Computed values

reaction P(SiH₃)₂(g) → P(SiH₃)(g) + SiH₃(g) by ωB97M-V//ωB97X-D3(BJ) (remark: not checked against measurements) -> dissociation energy at 0 K 2.96 eV
Ru(0001)-(2×2) with 0.25 ML of O in hcp sites, F atom (bonded to N; one of 3 alike) of intact adsorbed NF3, areal coverage of 0.99 per square nanometer by r2SCAN+rVV10 (remark: at best metastable, as a reacted form is lower) -> bond length d(F-N) 1.39 Å, height along the surface normal, measured from the adsorbate-free slab's topmost heavy atom 1.7 Å
C-type scandia, fluorine in an interstitial position, in the most stable geometry along its diffusion pathway by r2SCAN meta-GGA (remark: not checked against measurements) -> relaxation volume ΔV_rel of the -1 charge state, Fermi energy at the valence band edge 6.6 Å³, relaxation volume at charge -1, Fermi level at the bottom of the conduction band 5.3 Å³
indium gallium zinc oxide (ZnInGaO₄) (space group R3m, #160), hafnium atom occupying a gallium lattice site, ordered structure, +1 charge state by r2SCAN meta-GGA -> radial distance R of the 3 nearest O atoms from Hf 1.98 Å, harmonic hafnium–oxygen stretch constant for the 3 closest oxygen atoms 15.5 eV/Å², distance from Hf to each of its 4th through 5th closest O neighbors 2.05 Å, Hf–O stretching force constant for the 4th to 5th nearest O atoms 8.0 eV/Å²